{"compound": "YScGe2", "space_group": "Amm2", "method": "MACE-MPA-0 (machine-learned potential)", "V/N [A^3/atom]": 21}
{"compound": "Nb4W", "space_group": "P-1, triclinic", "method": "DFT-PBEsol", "V/N [A^3/atom]": 17}
{"compound": "TaOsRh2", "space_group": "C2/m, monoclinic", "method": "hybrid DFT (HSE06)", "V/N [A^3/atom]": 14}
{"compound": "RbKZn2As2", "space_group": "P-3m1, trigonal", "method": "DFT (LDA)", "V/N [A^3/atom]": 25}